Calculated properties

DFT (r2SCAN) gives the tetragonal terbium digermanate(201) surface (remark: perhaps lowered by a distortion) a surface formation energy of 1.43 J/m2. DFT (r2SCAN) predicts that GeLa₃Se₂ (#71) has a ΔE_f of -1.92 eV/atom. r2SCAN+rVV10 predicts that Al₁₆O₂₃ (#5) has a net spin moment of 0.00 μB/atom. DFT (r2SCAN) gives BrCdI₃InLi (#62) a ΔE_f of -0.92 eV/atom.